CaZnOS in P63mc, -1.5% uniaxial strain along [11-20] by DFT (r2SCAN) → a-axis lattice constant 3.749 Å, lattice constant c 11.39 Å, ρ_calc 3.715 g/cm³, ⟨d_NN⟩ 2.102 Å, smallest first-neighbour distance of oxygen 1.897 Å, longest center-to-vertex distance in the O coordination polyhedron 1.897 Å; vs experiment: unstrained CaZnOS (hexagonal, P63mc): a = 3.757 Å, density 3.66 g/cm³ (calculated from lattice parameters)